Relaxed structures from a DFT study of P on C's site at the threading edge (a-type) dislocation in SiC (P63mc)

They can include metastable forms and reference structures, such as a clean host or a free molecule. Learned potentials proposed many of the starting structures, and made any amorphous part.

The defect in the dipole's cell (C239PSi240, charge +1), relaxed in r2SCAN:
480
Lattice="13.9724 -16.1839 0.0157 16.7774 16.1839 -0.0009 0 0 10.0766" pbc="T T T"
Si 19.739 -5.767 0.012
Si 3 -3.27 0.005
Si 8.901 -3.325 0.01
Si 11.852 -3.198 0.009
Si 9.953 -0.523 0.008
Si 12.976 -0.451 0.008
Si 16.04 -0.4 0.014
Si 26.48 -0.401 0.019
Si 19.175 -0.272 0.023
Si 23.314 -0.278 0.018
Si 4.049 2.103 0.013
Si 7.661 2.096 0.025
Si 10.868 2.239 0.005
Si 9.019 4.908 0.003
Si 16.799 13.046 0
Si 4.799 -0.774 0.077
Si 7.108 -0.798 0.111
C 5.951 -3.472 1.849
C 19.735 2.599 1.819
C 22.651 2.568 1.823
C 14.839 -13.969 1.901
C 13.496 -11.276 1.898
C 16.629 -11.321 1.909
C 10.434 -11.24 1.888
C 9.008 -8.575 1.88
C 12.04 -8.6 1.892
C 15.116 -8.596 1.901
C 18.23 -8.58 1.907
C 21.332 -8.546 1.911
C 7.483 -6.001 1.875
C 10.505 -5.951 1.887
C 13.529 -5.905 1.896
C 16.611 -5.859 1.901
C 19.743 -5.752 1.911
C 22.87 -5.731 1.911
C 8.903 -3.354 1.886
C 3.01 -3.265 1.887
C 11.854 -3.22 1.896
C 14.887 -3.172 1.899
C 18.009 -3.086 1.903
C 24.566 -3.061 1.904
C 21.291 -2.908 1.886
C 7.286 -0.75 1.94
C 4.666 -0.687 1.926
C 1.82 -0.496 1.877
C 10.041 -0.541 1.888
C 12.999 -0.461 1.895
C 16.044 -0.408 1.905
C 26.471 -0.406 1.909
C 29.561 -0.444 1.901
C 23.309 -0.273 1.907
C 19.145 -0.239 1.896
C 4.11 2.091 1.897
C 7.524 2.06 1.906
C 10.802 2.214 1.896
C 13.915 2.289 1.888
C 25.493 2.323 1.879
C 28.508 2.254 1.893
C 16.909 2.362 1.872
C 5.825 4.808 1.895
C 8.988 4.885 1.904
C 12.116 4.974 1.894
C 15.177 5.024 1.884
C 18.157 5.116 1.867
C 24.218 5.066 1.869
C 21.186 5.152 1.873
C 10.465 7.681 1.895
C 13.563 7.699 1.888
C 16.607 7.722 1.88
C 19.646 7.7 1.875
C 22.725 7.661 1.875
C 21.193 10.221 1.873
C 18.166 10.334 1.881
C 12.038 10.398 1.889
C 15.124 10.382 1.885
C 16.8 13.033 1.887
C 13.736 13.068 1.887
Si 21.339 -1.024 2.378
Si 13.203 -14.86 2.528
Si 11.921 -12.157 2.525
Si 15.017 -12.188 2.525
Si 10.503 -9.479 2.524
Si 13.564 -9.495 2.527
Si 16.667 -9.506 2.528
Si 19.789 -9.52 2.528
Si 5.945 -6.806 2.52
Si 9.003 -6.843 2.523
Si 12.027 -6.832 2.525
Si 15.086 -6.795 2.527
Si 18.198 -6.738 2.529
Si 21.313 -6.688 2.531
Si 7.451 -4.286 2.516
Si 4.441 -4.246 2.515
Si 10.419 -4.202 2.523
Si 13.407 -4.119 2.526
Si 16.492 -4.053 2.527
Si 26.107 -3.993 2.532
Si 19.675 -3.895 2.53
Si 22.912 -3.885 2.53
Si 5.969 -1.774 2.511
Si 8.726 -1.608 2.523
Si 3.179 -1.506 2.533
Si 11.584 -1.436 2.523
Si 14.591 -1.384 2.526
Si 17.724 -1.302 2.527
Si 24.803 -1.286 2.53
Si 27.961 -1.343 2.532
Si 5.732 0.96 2.47
Si 9.307 1.183 2.508
Si 2.368 1.251 2.506
Si 12.467 1.316 2.517
Si 15.512 1.373 2.518
Si 26.916 1.366 2.525
Si 18.472 1.494 2.503
Si 23.927 1.477 2.512
Si 4.213 3.905 2.502
Si 7.431 3.891 2.503
Si 10.607 4.017 2.513
Si 13.699 4.082 2.516
Si 16.722 4.142 2.513
Si 25.658 4.095 2.519
Si 19.679 4.311 2.515
Si 22.687 4.288 2.518
Si 8.931 6.72 2.517
Si 12.036 6.78 2.518
Si 15.104 6.805 2.517
Si 24.244 6.795 2.519
Si 18.125 6.85 2.516
Si 21.18 6.867 2.518
Si 19.657 9.423 2.519
Si 10.463 9.508 2.518
Si 13.576 9.489 2.517
Si 16.63 9.476 2.518
Si 18.254 12.082 2.52
Si 15.237 12.153 2.518
Si 17.042 14.806 2.516
Si 21.185 1.939 2.596
C 5.952 -1.861 4.328
C 21.194 1.781 4.317
C 13.254 -14.866 4.427
C 11.943 -12.166 4.421
C 15.034 -12.192 4.425
C 10.509 -9.489 4.414
C 13.57 -9.503 4.422
C 16.67 -9.51 4.43
C 19.79 -9.532 4.437
C 9.003 -6.856 4.405
C 5.94 -6.817 4.4
C 12.024 -6.845 4.416
C 15.081 -6.803 4.426
C 18.194 -6.752 4.436
C 21.313 -6.699 4.439
C 4.434 -4.274 4.387
C 7.451 -4.317 4.391
C 10.413 -4.229 4.406
C 13.384 -4.136 4.42
C 16.473 -4.064 4.431
C 26.121 -3.998 4.434
C 19.664 -3.923 4.444
C 22.915 -3.904 4.445
C 8.749 -1.685 4.403
C 3.223 -1.527 4.408
C 11.535 -1.463 4.417
C 14.523 -1.408 4.419
C 28.024 -1.355 4.425
C 17.625 -1.325 4.414
C 24.891 -1.295 4.419
C 5.666 1.049 4.416
C 9.278 1.18 4.424
C 2.406 1.256 4.417
C 12.41 1.304 4.421
C 15.45 1.356 4.415
C 26.972 1.357 4.419
C 18.398 1.489 4.402
C 24.005 1.485 4.405
C 4.216 3.916 4.412
C 7.42 3.865 4.417
C 10.591 4.005 4.417
C 13.676 4.066 4.416
C 16.703 4.124 4.41
C 25.675 4.087 4.414
C 19.67 4.283 4.393
C 22.695 4.268 4.395
C 8.924 6.705 4.42
C 12.03 6.768 4.418
C 15.098 6.793 4.412
C 18.119 6.838 4.4
C 24.245 6.788 4.402
C 21.177 6.855 4.395
C 19.654 9.411 4.397
C 10.465 9.496 4.422
C 13.58 9.481 4.415
C 16.634 9.468 4.406
C 15.26 12.143 4.41
C 18.271 12.072 4.4
C 17.097 14.79 4.412
P 21.254 -0.868 4.579
Si 14.876 -13.974 5.049
Si 13.512 -11.283 5.045
Si 16.634 -11.327 5.042
Si 10.452 -11.244 5.045
Si 9.007 -8.582 5.043
Si 12.042 -8.609 5.045
Si 15.114 -8.604 5.045
Si 18.226 -8.599 5.048
Si 7.478 -6.018 5.041
Si 10.497 -5.969 5.044
Si 13.515 -5.918 5.045
Si 16.596 -5.873 5.049
Si 5.947 -3.516 5.046
Si 8.891 -3.41 5.049
Si 3.036 -3.279 5.035
Si 11.82 -3.239 5.044
Si 14.844 -3.187 5.046
Si 4.782 -0.704 5.002
Si 12.914 -0.474 5.049
Si 15.924 -0.413 5.045
Si 26.583 -0.402 5.05
Si 7.511 2.016 5.041
Si 4.111 2.105 5.024
Si 10.768 2.207 5.041
Si 28.555 2.247 5.05
Si 13.867 2.275 5.044
Si 16.855 2.356 5.049
Si 22.641 2.537 5.029
Si 19.75 2.552 5.028
Si 5.823 4.794 5.033
Si 8.977 4.859 5.03
Si 12.101 4.959 5.036
Si 15.16 5.013 5.038
Si 18.152 5.104 5.039
Si 21.184 5.137 5.027
Si 24.221 5.062 5.043
Si 10.465 7.66 5.035
Si 13.562 7.689 5.036
Si 16.608 7.713 5.036
Si 19.645 7.692 5.035
Si 22.72 7.653 5.037
Si 21.191 10.208 5.038
Si 18.177 10.327 5.035
Si 12.051 10.387 5.037
Si 15.139 10.374 5.037
Si 16.835 13.024 5.036
Si 13.775 13.06 5.036
Si 21.33 -8.566 5.05
Si 19.727 -5.793 5.05
Si 22.882 -5.767 5.052
Si 17.967 -3.1 5.055
Si 21.283 -3.082 5.104
Si 24.601 -3.069 5.058
Si 7.258 -1.008 5.096
Si 9.966 -0.559 5.065
Si 1.903 -0.503 5.057
Si 29.641 -0.449 5.055
Si 18.9 -0.187 5.081
Si 23.573 -0.195 5.088
Si 25.55 2.33 5.052
C 14.862 -13.97 6.943
C 13.504 -11.272 6.935
C 16.627 -11.316 6.938
C 10.444 -11.237 6.93
C 9.009 -8.565 6.922
C 12.041 -8.592 6.931
C 15.114 -8.594 6.938
C 18.231 -8.593 6.947
C 21.333 -8.559 6.949
C 7.483 -5.989 6.915
C 10.495 -5.938 6.925
C 13.519 -5.9 6.935
C 16.608 -5.862 6.944
C 5.948 -3.494 6.907
C 3.032 -3.277 6.904
C 8.867 -3.343 6.915
C 11.815 -3.217 6.928
C 14.858 -3.173 6.936
C 17.992 -3.091 6.947
C 24.577 -3.061 6.949
C 5.126 -0.783 6.876
C 6.768 -0.805 6.891
C 2.025 -0.51 6.939
C 9.812 -0.546 6.943
C 12.881 -0.469 6.935
C 29.665 -0.45 6.942
C 15.923 -0.423 6.932
C 26.585 -0.414 6.938
C 18.929 -0.319 6.928
C 23.554 -0.316 6.936
C 4.108 2.11 6.927
C 7.594 2.088 6.938
C 10.811 2.226 6.936
C 13.895 2.286 6.934
C 16.889 2.346 6.931
C 25.525 2.316 6.934
C 28.54 2.251 6.938
C 19.759 2.579 6.888
C 22.643 2.57 6.887
C 5.834 4.788 6.934
C 9.003 4.895 6.926
C 12.12 4.981 6.928
C 15.176 5.025 6.925
C 18.165 5.118 6.914
C 24.216 5.077 6.917
C 21.186 5.187 6.893
C 10.47 7.68 6.931
C 13.567 7.703 6.927
C 16.612 7.727 6.919
C 19.645 7.717 6.91
C 22.725 7.683 6.912
C 21.191 10.23 6.911
C 18.174 10.342 6.915
C 12.043 10.4 6.931
C 15.136 10.388 6.924
C 16.834 13.035 6.919
C 13.762 13.069 6.925
C 19.74 -5.768 6.951
C 22.869 -5.741 6.953
C 21.281 -2.916 6.989
Si 4.572 -2.491 7.546
Si 20.113 0.895 7.543
Si 22.335 0.879 7.543
Si 21.201 3.497 7.539
Si 16.521 -13.117 7.571
Si 13.357 -13.048 7.57
Si 11.995 -10.362 7.566
Si 15.083 -10.395 7.567
Si 18.228 -10.445 7.569
Si 8.974 -10.296 7.564
Si 7.491 -7.701 7.561
Si 10.526 -7.692 7.564
Si 13.568 -7.691 7.565
Si 16.659 -7.684 7.567
Si 19.771 -7.634 7.571
Si 5.953 -5.176 7.563
Si 8.961 -5.087 7.567
Si 11.967 -5.001 7.564
Si 15.02 -4.972 7.565
Si 18.124 -4.908 7.567
Si 24.476 -4.868 7.57
Si 21.295 -4.809 7.589
Si 7.337 -2.541 7.569
Si 10.245 -2.327 7.565
Si 13.257 -2.259 7.563
Si 16.325 -2.211 7.564
Si 26.241 -2.188 7.569
Si 19.487 -2.089 7.569
Si 23.057 -2.087 7.569
Si 3.751 0.339 7.568
Si 8.091 0.336 7.588
Si 0.552 0.445 7.561
Si 11.243 0.45 7.571
Si 14.308 0.504 7.568
Si 28.202 0.484 7.573
Si 17.311 0.578 7.58
Si 25.166 0.558 7.586
Si 5.844 2.919 7.571
Si 9.137 3.087 7.56
Si 12.294 3.188 7.562
Si 15.339 3.248 7.564
Si 27.081 3.187 7.57
Si 18.263 3.387 7.551
Si 24.143 3.351 7.555
Si 7.393 5.762 7.556
Si 10.528 5.857 7.556
Si 13.623 5.915 7.557
Si 16.646 5.976 7.557
Si 19.661 6.004 7.555
Si 22.72 5.973 7.557
Si 21.187 8.52 7.557
Si 8.902 8.585 7.557
Si 12.019 8.596 7.556
Si 15.095 8.616 7.556
Si 18.138 8.6 7.555
Si 19.721 11.164 7.555
Si 13.624 11.288 7.555
Si 16.695 11.267 7.555
Si 18.414 13.903 7.555
Si 15.368 13.961 7.554
C 8.963 -10.292 9.443
C 7.494 -7.687 9.441
C 5.958 -5.147 9.434
C 8.98 -5.07 9.449
C 4.515 -2.477 9.428
C 7.395 -2.499 9.436
C 3.557 0.366 9.436
C 8.291 0.374 9.444
C 20.415 0.898 9.42
C 22.04 0.884 9.421
C 15.385 3.265 9.449
C 18.302 3.393 9.416
C 24.111 3.35 9.419
C 21.206 3.543 9.403
C 16.659 5.982 9.44
C 19.665 6.02 9.433
C 22.724 5.988 9.433
C 21.192 8.53 9.438
C 15.093 8.624 9.448
C 18.135 8.607 9.442
C 19.707 11.169 9.444
C 16.677 11.276 9.448
C 18.361 13.914 9.446
C 15.316 13.969 9.449
C 14.42 -15.727 9.461
C 16.489 -13.107 9.474
C 13.316 -13.039 9.464
C 11.981 -10.355 9.457
C 15.073 -10.387 9.468
C 18.229 -10.444 9.475
C 10.528 -7.684 9.451
C 13.571 -7.679 9.462
C 16.665 -7.674 9.469
C 19.772 -7.618 9.476
C 22.874 -7.586 9.477
C 11.986 -4.984 9.458
C 15.042 -4.957 9.463
C 18.143 -4.89 9.47
C 24.459 -4.855 9.471
C 21.297 -4.796 9.486
C 10.299 -2.303 9.454
C 13.313 -2.242 9.46
C 16.386 -2.194 9.466
C 26.185 -2.18 9.469
C 19.561 -2.076 9.473
C 22.991 -2.078 9.471
C 11.358 0.472 9.453
C 14.412 0.521 9.46
C 28.107 0.491 9.466
C 17.469 0.593 9.465
C 25.016 0.563 9.474
C 5.848 2.879 9.469
C 9.172 3.105 9.467
C 12.339 3.205 9.459
C 27.038 3.195 9.453
C 7.395 5.768 9.463
C 10.54 5.871 9.461
C 13.638 5.927 9.452
C 12.017 8.607 9.455
C 13.604 11.298 9.451
Si 19.823 2.578 10.038
Si 22.584 2.566 10.041
Si 14.811 -13.965 10.088
Si 13.484 -11.264 10.085
Si 16.611 -11.311 10.089
Si 10.425 -11.226 10.082
Si 9.003 -8.556 10.08
Si 12.037 -8.584 10.083
Si 15.111 -8.586 10.085
Si 18.23 -8.588 10.086
Si 21.333 -8.553 10.09
Si 7.484 -5.967 10.081
Si 10.504 -5.93 10.082
Si 13.53 -5.887 10.083
Si 16.617 -5.851 10.083
Si 22.872 -5.743 10.089
Si 5.949 -3.431 10.064
Si 14.895 -3.154 10.083
Si 18.025 -3.071 10.079
Si 24.549 -3.047 10.081
Si 21.283 -2.93 10.054
Si 1.894 -0.498 10.07
Si 29.579 -0.441 10.09
Si 13.955 2.301 10.079
Si 25.468 2.333 10.078
Si 28.488 2.259 10.085
Si 16.953 2.369 10.071
Si 5.833 4.785 10.073
Si 12.142 4.993 10.078
Si 15.197 5.04 10.074
Si 18.187 5.124 10.067
Si 24.199 5.078 10.07
Si 21.19 5.208 10.076
Si 10.477 7.688 10.075
Si 13.572 7.713 10.074
Si 16.617 7.733 10.074
Si 19.649 7.732 10.076
Si 22.729 7.695 10.076
Si 18.165 10.347 10.076
Si 21.196 10.251 10.077
Si 12.037 10.408 10.072
Si 15.127 10.396 10.074
Si 13.729 13.08 10.073

The defect in the perfect supercell (C239PSi240, charge +1), relaxed in r2SCAN:
480
Lattice="15.3883 -15.992 0 15.3883 15.992 0 0 0 10.0766" pbc="T T T"
Si 13.851 -2.664 -0.001
Si 16.926 -2.664 -0.001
Si 20.002 -2.665 -0.001
Si 15.388 0 -0.001
Si 4.624 2.669 -0.001
Si 26.153 2.669 -0.001
Si 15.388 10.652 0
C 13.82 -13.278 1.885
C 16.957 -13.278 1.884
C 12.295 -10.639 1.885
C 15.388 -10.649 1.887
C 18.482 -10.639 1.884
C 7.694 -7.997 1.887
C 10.767 -7.988 1.887
C 13.848 -7.989 1.887
C 16.929 -7.989 1.887
C 20.01 -7.988 1.887
C 6.159 -5.336 1.887
C 9.234 -5.329 1.887
C 12.311 -5.328 1.887
C 15.388 -5.328 1.887
C 18.466 -5.328 1.887
C 21.543 -5.329 1.887
C 24.617 -5.336 1.887
C 4.628 -2.672 1.887
C 7.701 -2.666 1.887
C 10.775 -2.665 1.887
C 13.85 -2.664 1.887
C 16.926 -2.664 1.888
C 20.002 -2.665 1.887
C 23.076 -2.666 1.887
C 26.149 -2.673 1.887
P 0 -0.001 1.862
C 3.135 0 1.885
C 6.183 0.002 1.884
C 9.243 0.001 1.887
C 12.314 0 1.887
C 15.388 0 1.887
C 18.462 0 1.887
C 21.534 0.001 1.887
C 24.594 0.002 1.885
C 27.642 0 1.885
C 4.623 2.668 1.888
C 7.699 2.666 1.887
C 10.774 2.665 1.887
C 13.85 2.664 1.887
C 16.927 2.664 1.887
C 20.002 2.665 1.887
C 23.078 2.666 1.887
C 26.154 2.668 1.889
C 6.159 5.333 1.887
C 9.234 5.328 1.887
C 12.311 5.328 1.887
C 15.388 5.327 1.887
C 18.465 5.328 1.887
C 21.543 5.328 1.887
C 24.617 5.333 1.887
C 7.694 7.995 1.887
C 10.768 7.987 1.887
C 13.849 7.989 1.887
C 16.928 7.99 1.887
C 20.008 7.987 1.887
C 12.3 10.636 1.885
C 18.477 10.636 1.885
C 15.389 10.653 1.889
C 13.822 13.276 1.885
C 16.955 13.276 1.885
Si 13.827 -11.502 2.516
Si 16.95 -11.502 2.516
Si 9.232 -8.882 2.519
Si 12.304 -8.867 2.519
Si 15.388 -8.869 2.518
Si 18.473 -8.867 2.519
Si 21.545 -8.882 2.519
Si 7.699 -6.222 2.519
Si 10.772 -6.214 2.519
Si 13.849 -6.212 2.519
Si 16.927 -6.212 2.519
Si 20.005 -6.213 2.519
Si 23.078 -6.222 2.519
Si 6.169 -3.561 2.518
Si 9.239 -3.554 2.519
Si 12.313 -3.552 2.519
Si 15.388 -3.551 2.519
Si 18.464 -3.552 2.519
Si 21.538 -3.554 2.519
Si 24.607 -3.562 2.518
Si 4.67 -0.893 2.516
Si 7.714 -0.89 2.519
Si 10.78 -0.888 2.519
Si 13.852 -0.888 2.519
Si 16.925 -0.888 2.519
Si 19.997 -0.888 2.519
Si 23.063 -0.89 2.519
Si 26.107 -0.893 2.516
Si 3.094 1.785 2.527
Si 6.167 1.779 2.519
Si 9.239 1.777 2.519
Si 12.313 1.776 2.519
Si 15.388 1.776 2.519
Si 18.463 1.776 2.519
Si 21.538 1.777 2.519
Si 24.61 1.779 2.519
Si 27.683 1.785 2.527
Si 7.698 4.442 2.518
Si 10.773 4.44 2.518
Si 13.85 4.439 2.519
Si 16.927 4.439 2.519
Si 20.003 4.44 2.519
Si 23.079 4.443 2.518
Si 26.153 4.45 2.519
Si 4.624 4.45 2.519
Si 9.231 7.102 2.519
Si 12.309 7.101 2.519
Si 15.388 7.101 2.518
Si 18.468 7.101 2.519
Si 21.546 7.102 2.519
Si 10.761 9.757 2.519
Si 13.847 9.76 2.519
Si 16.93 9.76 2.519
Si 20.016 9.757 2.519
Si 12.28 12.394 2.516
Si 15.388 12.419 2.527
Si 18.497 12.394 2.516
Si 15.388 -13.972 2.595
Si 1.75 -1.011 2.595
Si 29.028 -1.011 2.595
C 15.388 -14.181 4.448
C 13.845 -11.536 4.41
C 16.932 -11.536 4.41
C 9.233 -8.884 4.413
C 12.309 -8.878 4.413
C 15.388 -8.877 4.413
C 18.468 -8.877 4.413
C 21.543 -8.884 4.413
C 7.697 -6.221 4.413
C 10.772 -6.216 4.413
C 13.85 -6.216 4.413
C 16.927 -6.216 4.413
C 20.004 -6.216 4.413
C 23.08 -6.221 4.413
C 6.162 -3.558 4.413
C 9.236 -3.554 4.413
C 12.312 -3.553 4.413
C 15.388 -3.552 4.413
C 18.465 -3.553 4.413
C 21.54 -3.554 4.413
C 24.614 -3.558 4.413
C 1.569 -0.907 4.448
C 4.631 -0.892 4.41
C 7.702 -0.89 4.413
C 10.775 -0.889 4.413
C 13.851 -0.888 4.413
C 16.926 -0.888 4.413
C 20.001 -0.889 4.413
C 23.075 -0.89 4.413
C 26.145 -0.892 4.41
C 29.207 -0.907 4.448
C 3.079 1.777 4.418
C 6.159 1.776 4.413
C 9.235 1.776 4.413
C 12.312 1.776 4.413
C 15.388 1.776 4.413
C 18.465 1.776 4.413
C 21.541 1.776 4.413
C 24.618 1.776 4.413
C 27.698 1.777 4.418
C 4.618 4.445 4.413
C 7.695 4.442 4.413
C 10.772 4.441 4.413
C 13.85 4.441 4.413
C 16.927 4.441 4.413
C 20.005 4.441 4.413
C 23.082 4.442 4.413
C 26.159 4.444 4.413
C 9.231 7.105 4.413
C 12.31 7.105 4.413
C 15.388 7.105 4.413
C 18.467 7.105 4.413
C 21.546 7.105 4.413
C 10.767 9.766 4.413
C 13.848 9.769 4.413
C 16.929 9.769 4.413
C 20.01 9.767 4.413
C 12.3 12.426 4.41
C 15.388 12.436 4.418
C 18.476 12.426 4.41
Si 13.833 -13.303 5.049
Si 16.944 -13.302 5.048
Si 12.303 -10.65 5.038
Si 15.388 -10.648 5.036
Si 18.473 -10.65 5.038
Si 7.694 -7.997 5.037
Si 10.769 -7.991 5.038
Si 13.848 -7.989 5.037
Si 16.928 -7.989 5.037
Si 20.007 -7.991 5.038
Si 6.16 -5.335 5.037
Si 9.235 -5.33 5.037
Si 12.311 -5.328 5.037
Si 15.388 -5.327 5.037
Si 18.466 -5.327 5.037
Si 21.542 -5.33 5.038
Si 24.617 -5.335 5.037
Si 4.628 -2.672 5.036
Si 7.701 -2.667 5.037
Si 10.775 -2.665 5.037
Si 13.851 -2.664 5.037
Si 16.926 -2.664 5.037
Si 20.001 -2.665 5.037
Si 23.076 -2.667 5.038
Si 26.149 -2.672 5.036
Si 0 -0.001 5.019
Si 3.108 0.001 5.049
Si 6.17 0 5.038
Si 9.241 0 5.038
Si 12.314 0 5.037
Si 15.388 0 5.037
Si 18.463 0 5.037
Si 21.536 0 5.038
Si 24.607 0 5.039
Si 27.669 0.001 5.049
Si 4.626 2.67 5.038
Si 7.7 2.666 5.037
Si 10.775 2.665 5.037
Si 13.851 2.664 5.037
Si 16.926 2.664 5.037
Si 20.002 2.665 5.037
Si 23.077 2.666 5.037
Si 26.151 2.67 5.038
Si 6.16 5.333 5.037
Si 9.235 5.329 5.037
Si 12.311 5.327 5.037
Si 15.388 5.327 5.037
Si 18.465 5.327 5.037
Si 21.542 5.329 5.037
Si 24.617 5.333 5.037
Si 7.694 7.995 5.037
Si 10.77 7.989 5.038
Si 13.849 7.989 5.037
Si 16.928 7.989 5.037
Si 20.007 7.99 5.037
Si 12.304 10.648 5.038
Si 15.388 10.649 5.038
Si 18.472 10.648 5.038
Si 13.836 13.299 5.049
Si 16.94 13.299 5.049
C 13.842 -13.311 6.923
C 16.935 -13.311 6.923
C 12.307 -10.655 6.926
C 15.388 -10.656 6.924
C 18.469 -10.655 6.926
C 7.694 -7.996 6.926
C 10.771 -7.993 6.926
C 13.849 -7.993 6.926
C 16.927 -7.993 6.926
C 20.006 -7.993 6.926
C 6.157 -5.333 6.926
C 9.234 -5.33 6.926
C 12.311 -5.329 6.926
C 15.388 -5.329 6.926
C 18.466 -5.329 6.926
C 21.543 -5.33 6.926
C 24.619 -5.333 6.926
C 4.621 -2.668 6.924
C 7.697 -2.666 6.926
C 10.774 -2.665 6.926
C 13.85 -2.665 6.926
C 16.927 -2.665 6.926
C 20.003 -2.665 6.926
C 23.079 -2.666 6.926
C 26.156 -2.668 6.925
C 0 0 6.915
C 3.095 -0.002 6.923
C 6.162 0 6.926
C 9.237 0 6.926
C 12.312 0 6.926
C 15.388 0 6.926
C 18.464 0 6.926
C 21.539 0 6.926
C 24.614 0 6.926
C 27.681 -0.002 6.924
C 4.621 2.667 6.926
C 7.697 2.665 6.925
C 10.773 2.665 6.926
C 13.85 2.664 6.926
C 16.927 2.664 6.926
C 20.003 2.665 6.926
C 23.08 2.665 6.926
C 26.156 2.667 6.926
C 6.157 5.332 6.925
C 9.233 5.329 6.925
C 12.311 5.329 6.926
C 15.388 5.329 6.926
C 18.466 5.329 6.926
C 21.543 5.329 6.926
C 24.62 5.332 6.926
C 7.694 7.996 6.926
C 10.77 7.992 6.926
C 13.849 7.992 6.926
C 16.928 7.992 6.926
C 20.006 7.992 6.926
C 12.307 10.654 6.926
C 15.388 10.655 6.927
C 18.469 10.655 6.926
C 13.839 13.311 6.924
C 16.937 13.312 6.924
Si 1.566 0.904 7.515
Si 29.211 0.903 7.515
Si 15.388 14.183 7.515
Si 12.299 -12.427 7.558
Si 15.388 -12.428 7.553
Si 18.478 -12.427 7.558
Si 10.766 -9.767 7.556
Si 13.847 -9.766 7.556
Si 16.93 -9.766 7.556
Si 20.01 -9.767 7.556
Si 9.232 -7.106 7.557
Si 12.309 -7.104 7.557
Si 15.388 -7.103 7.557
Si 18.467 -7.104 7.557
Si 21.545 -7.106 7.557
Si 4.621 -4.448 7.556
Si 7.697 -4.443 7.557
Si 10.773 -4.441 7.557
Si 13.85 -4.44 7.557
Si 16.927 -4.44 7.557
Si 20.004 -4.441 7.557
Si 23.08 -4.443 7.557
Si 26.156 -4.448 7.556
Si 3.087 -1.783 7.553
Si 6.162 -1.778 7.556
Si 9.237 -1.777 7.557
Si 12.313 -1.776 7.557
Si 15.388 -1.776 7.557
Si 18.464 -1.776 7.557
Si 21.539 -1.777 7.557
Si 24.614 -1.778 7.556
Si 27.69 -1.783 7.553
Si 4.632 0.893 7.558
Si 7.703 0.889 7.556
Si 10.776 0.888 7.557
Si 13.851 0.888 7.557
Si 16.926 0.888 7.557
Si 20 0.888 7.557
Si 23.073 0.889 7.557
Si 26.145 0.893 7.559
Si 6.162 3.557 7.557
Si 9.237 3.553 7.557
Si 12.312 3.552 7.557
Si 15.388 3.551 7.557
Si 18.464 3.552 7.557
Si 21.54 3.553 7.557
Si 24.614 3.557 7.557
Si 7.697 6.22 7.557
Si 10.773 6.215 7.557
Si 13.85 6.214 7.557
Si 16.927 6.214 7.557
Si 20.004 6.215 7.557
Si 23.08 6.22 7.557
Si 9.232 8.882 7.557
Si 12.309 8.875 7.556
Si 15.388 8.875 7.557
Si 18.468 8.876 7.556
Si 21.544 8.882 7.557
Si 13.846 11.533 7.559
Si 16.931 11.533 7.559
C 15.388 -12.433 9.449
C 10.767 -9.769 9.45
C 20.009 -9.769 9.45
C 3.082 -1.78 9.449
C 27.694 -1.78 9.449
C 1.569 0.905 9.404
C 7.701 0.889 9.45
C 23.076 0.89 9.45
C 29.208 0.905 9.404
C 12.31 8.877 9.45
C 18.467 8.878 9.45
C 15.388 14.18 9.404
C 12.304 -12.432 9.452
C 18.472 -12.432 9.452
C 13.848 -9.77 9.451
C 16.929 -9.769 9.451
C 9.231 -7.106 9.451
C 12.309 -7.106 9.451
C 15.388 -7.106 9.451
C 18.467 -7.106 9.451
C 21.545 -7.106 9.451
C 4.618 -4.446 9.451
C 7.695 -4.442 9.451
C 10.772 -4.442 9.451
C 13.85 -4.441 9.451
C 16.927 -4.441 9.451
C 20.005 -4.441 9.451
C 23.082 -4.442 9.451
C 26.159 -4.446 9.451
C 6.159 -1.777 9.451
C 9.235 -1.777 9.451
C 12.312 -1.777 9.451
C 15.388 -1.777 9.451
C 18.465 -1.777 9.451
C 21.541 -1.777 9.451
C 24.618 -1.777 9.451
C 4.626 0.89 9.452
C 10.775 0.888 9.451
C 13.851 0.888 9.451
C 16.926 0.888 9.451
C 20.002 0.889 9.451
C 26.151 0.89 9.453
C 6.159 3.555 9.451
C 9.236 3.553 9.451
C 12.312 3.552 9.451
C 15.388 3.552 9.451
C 18.465 3.552 9.451
C 21.541 3.553 9.451
C 24.618 3.555 9.452
C 7.696 6.219 9.451
C 10.773 6.216 9.451
C 13.85 6.216 9.451
C 16.927 6.216 9.451
C 20.004 6.216 9.451
C 23.08 6.219 9.451
C 9.233 8.882 9.451
C 15.388 8.88 9.452
C 21.544 8.882 9.451
C 13.847 11.54 9.453
C 16.93 11.54 9.453
Si 0 0 9.79
Si 13.845 -13.309 10.063
Si 16.932 -13.309 10.063
Si 12.304 -10.65 10.073
Si 15.388 -10.649 10.073
Si 18.473 -10.65 10.073
Si 7.694 -7.997 10.075
Si 10.77 -7.991 10.075
Si 13.848 -7.989 10.075
Si 16.928 -7.989 10.075
Si 20.007 -7.991 10.075
Si 6.16 -5.335 10.075
Si 9.235 -5.33 10.075
Si 12.311 -5.328 10.075
Si 15.388 -5.327 10.075
Si 18.465 -5.328 10.075
Si 21.542 -5.33 10.075
Si 24.617 -5.335 10.075
Si 4.627 -2.672 10.073
Si 7.7 -2.667 10.075
Si 10.775 -2.665 10.075
Si 23.076 -2.667 10.075
Si 26.149 -2.672 10.074
Si 3.096 -0.005 10.063
Si 6.169 0 10.073
Si 9.24 0 10.075
Si 12.314 0 10.075
Si 18.463 0 10.075
Si 21.537 0 10.075
Si 24.607 0 10.073
Si 27.681 -0.005 10.064
Si 7.7 2.666 10.075
Si 10.775 2.664 10.075
Si 13.851 2.664 10.075
Si 16.926 2.664 10.075
Si 20.002 2.664 10.075
Si 23.077 2.666 10.075
Si 6.159 5.333 10.075
Si 9.235 5.329 10.075
Si 12.311 5.327 10.075
Si 15.388 5.327 10.075
Si 18.465 5.327 10.075
Si 21.542 5.329 10.075
Si 24.617 5.333 10.075
Si 7.694 7.995 10.075
Si 10.77 7.99 10.075
Si 13.849 7.989 10.075
Si 16.928 7.989 10.075
Si 20.007 7.99 10.075
Si 12.304 10.649 10.073
Si 18.473 10.649 10.073
Si 13.837 13.313 10.064
Si 16.94 13.313 10.064
